{"compound": "Ca2WO5", "space_group": "C2", "system": "Sc substituting for Ca, 1 in 8", "method": "r2SCAN meta-GGA", "remark": "doubtful", "net spin magnetic moment per cell [μB]": 0.333, "highest spin moment of any atom [μB]": 0.079}
{"compound": "RuPb2", "space_group": "I4/mcm", "method": "HSE06 hybrid DFT", "average volume per atom [Å³/atom]": 21.4}
{"compound": "monocalcium aluminate", "space_group": "P21/m", "method": "r2SCAN+D3(BJ)-ATM", "calculated maximum bandgap in the neighbourhood of the Fermi energy [eV]": 5.721, "calculated E_LUMO − E_HOMO [eV]": 5.721}
{"compound": "CsK2OCl", "space_group": "P4/mbm", "method": "optB88-vdW", "heat of formation [eV/atom]": -1.78}
{"compound": "BiIn5Ag2Ni2", "space_group": "P3m1", "method": "DFT (PBEsol)", "K0 [GPa]": 73}
{"compound": "Cr2Ag2SbS6", "space_group": "C2/m", "system": "Nb substituting for Cr, 1 in 6", "method": "r2SCAN meta-GGA", "net spin magnetic moment per cell [μB]": 14, "highest spin moment of any atom [μB]": 2.808}
{"compound": "Rh3NiZn4", "space_group": "P4/mmm", "system": "Au substituting for Ni, 1 in 4", "method": "DFT (PBEsol)", "ΔE_sub [eV]": 0.04}
{"compound": "(0 1 0)-oriented ZrYSe3 surface", "space_group": "P21/m", "system": "3.8 Å thick film", "method": "HSE06 hybrid DFT", "calculated band gap Eg [eV]": 0.72}
{"compound": "CuPt5Mg4", "space_group": "P4/mmm", "method": "DFT (PBEsol)", "average volume per atom [Å³/atom]": 14.9}
{"compound": "(1 1 0)-oriented AlPdPtMg surface", "space_group": "F-43m", "system": "8.7 Å thick film", "method": "HSE06 hybrid DFT", "vacuum work function [eV]": 4.49}
{"compound": "(10-11)-oriented V4C3 surface", "space_group": "R-3m", "system": "12.5 Å thick film", "method": "HSE06 hybrid DFT", "DOS within ~0.2 eV of EF [states/eV per atom]": 0.356}
{"compound": "(1 1 0)-oriented AgCoY2 surface", "space_group": "P4/mmm", "system": "4.7 Å thick film", "method": "HSE06 hybrid DFT", "DOS within ~0.2 eV of EF [states/eV per atom]": 0.660, "spin polarization near EF [%]": 0.20, "highest spin moment of any atom [μB]": 1.735}
{"compound": "(0 1 0)-oriented Fe3Si4 surface", "space_group": "C2/m", "system": "5.4 Å thick film", "method": "MS1", "remark": "doubtful", "vacuum work function [eV]": 4.47}
{"compound": "Ti7Bi", "space_group": "I4/mmm", "system": "neutral Ti vacancy (next to 4 Bi and 8 Ti), 32-atom cell", "method": "HSE06 hybrid DFT", "DOS within ~0.4 eV of EF [states/eV per atom]": 0.828}
{"compound": "Sc3Y5As8", "space_group": "R-3m", "method": "DFT (PBEsol)", "K0 [GPa]": 86}
{"compound": "(1 0 0)-oriented Sn2BaGe2 surface", "space_group": "I4/mmm", "system": "9.8 Å thick film", "method": "r2SCAN meta-GGA", "specific surface energy [J m-2]": 0.36}
{"compound": "SrGa4O7", "space_group": "C2/c", "method": "HSE06 hybrid DFT", "heat of formation [eV/atom]": -2.19}
{"compound": "Ga2Au8Mg", "space_group": "C2/m", "method": "MS0", "remark": "doubtful: it includes the strain energy of another functional's geometry", "heat of formation [eV/atom]": -0.28}
{"compound": "CoFe3", "space_group": "C2/m", "method": "DFT (PBEsol)", "DOS within ~0.4 eV of EF [states/eV per atom]": 0.734, "spin polarization near EF [%]": 6.41, "highest spin moment of any atom [μB]": 2.583}
{"compound": "MoRe2W2S6Se4", "space_group": "Cm", "method": "r2SCAN+D3(BJ)", "mean separation ⟨d⟩ between molybdenum and its 6 closest neighbors [Å]": 2.463, "mean separation ⟨d⟩ between rhenium and its 6 closest neighbors [Å]": 2.458}
{"compound": "TaMo2RuGe8", "space_group": "Pm", "method": "r2SCAN+rVV10", "DOS within ~0.4 eV of EF [states/eV per atom]": 0.250}
{"compound": "Ni3Cr3C2N2", "space_group": "Cm", "method": "DFT (PBEsol)", "net magnetization [μB per atom]": 0.06}
{"compound": "Mg4STe3", "space_group": "Pmn21", "system": "arsenic-on-sulfur substitution, on 1 of 4 sublattice sites", "method": "M11", "calculated E_LUMO − E_HOMO [eV]": 5.171, "net spin magnetic moment per cell [μB]": 1, "highest spin moment of any atom [μB]": 0.331}
{"compound": "CaIr2O6", "space_group": "P-31m", "system": "(10-11) surface, 9.9 Å film", "method": "MVS", "highest spin moment of any atom [μB]": 1.055}
{"compound": "AlZn4Sc5", "space_group": "P4/mmm", "method": "DFT (PBEsol)", "DOS within ~0.2 eV of EF [states/eV per atom]": 0.838, "Voigt–Reuss–Hill shear modulus [GPa]": 48.24, "Hill-averaged Young's modulus [GPa]": 121.3, "elastic stiffness coefficient c11 [GPa]": 117.4, "elastic stiffness coefficient c12 [GPa]": 64.48, "elastic stiffness coefficient c13 [GPa]": 69.24}
{"compound": "(1 0 0)-oriented Al4Mo surface", "space_group": "I4/m", "system": "13.1 Å thick film", "method": "r2SCAN meta-GGA", "average nearest-neighbour interatomic distance [Å]": 2.658, "extent of the slab's atomic coordinates along the surface normal [Å]": 12.51, "shortest nearest-neighbor distance [Å]": 2.615}
{"compound": "VFeGa", "space_group": "I4mm", "method": "MACE-MPA-0 (machine-learned potential)", "lowest q = 0 optical phonon frequency ν_opt (minus sign if imaginary) [cm^-1]": 152.1}
{"compound": "CaTiO3", "space_group": "Imma", "system": "N substituting for O (4-fold site), 1 in 24", "measured": "undoped CaTiO3 (Pnma): band gap 3.5 eV (powder)", "method": "PBE0", "remark": "doubtful", "calculated maximum bandgap in the neighbourhood of the Fermi energy [eV]": 2.749}
{"compound": "(0 1 0)-oriented marcasite-type osmium ditelluride surface", "system": "16.0 Å thick film", "method": "HSEsol", "calculated band gap Eg [eV]": 0.25}
{"compound": "Ga2SiSe", "space_group": "I-42d", "system": "(110) surface, 8.0 Å film", "method": "optPBE-vdW", "calculated min. direct gap [eV]": 1.152}
{"compound": "Fe3Ge", "space_group": "Pm-3m", "system": "ruthenium-on-iron substitution, on 1 of 24 sublattice sites", "method": "OFR2", "DOS within ~0.4 eV of EF [states/eV per atom]": 0.685, "spin polarization near EF [%]": -28.01, "highest spin moment of any atom [μB]": 2.426}
{"compound": "Co4LaB", "space_group": "P6/mmm", "method": "PBEsol+DMFT", "largest local d moment surviving at long times in the paramagnet [μB]": 1.266, "largest instantaneous d-electron local moment [μB]": 1.747}